Computed values

Ba$_{3}$CaTe$_{4}$ (P2/c, No. 13)
functional: r²SCAN+rVV10
5p orbital population per Ba atom (occupied states): 6.0
VBM-referenced center of mass of the occupied Ba 5p partial DOS: -12.59 eV
5s orbital population per Te atom (occupied states): 1.9
VBM-referenced center of mass of the occupied Te 5s partial DOS: -9.45 eV
5p orbital population per Te atom (occupied states): 5.4
VBM-referenced center of mass of the occupied Te 5p partial DOS: -1.11 eV

dimorphite (As4S3) (Pnma)
functional: r²SCAN+rVV10
4s orbital population per As atom (occupied states): 1.8
VBM-referenced center of mass of the occupied As 4s partial DOS: -9.85 eV
4p orbital population per As atom (occupied states): 3.0
3p orbital population per S atom (occupied states): 4.4
VBM-referenced center of mass of the occupied S 3p partial DOS: -2.86 eV

HfAgIn (Pmmn, No. 59)
functional: r2SCAN
5d orbital population per Hf atom (occupied states): 3.0
centre of gravity of the occupied Hf 5d states with respect to the Fermi energy: -1.67 eV
4d orbital population per Ag atom (occupied states): 9.8
centre of gravity of the occupied Ag 4d states with respect to the Fermi energy: -5.06 eV
5s orbital population per In atom (occupied states): 1.2
centre of gravity of the occupied In 5s states with respect to the Fermi energy: -6.26 eV

RbSe2IO8 (C2/m)
functional: r2SCAN
4p orbital population per Rb atom (occupied states): 6.0
VBM-referenced center of mass of the occupied Rb 4p partial DOS: -8.11 eV
4p orbital population per Se atom (occupied states): 1.4
VBM-referenced center of mass of the occupied Se 4p partial DOS: -5.59 eV
5p orbital population per I atom (occupied states): 3.3
VBM-referenced center of mass of the occupied I 5p partial DOS: -3.04 eV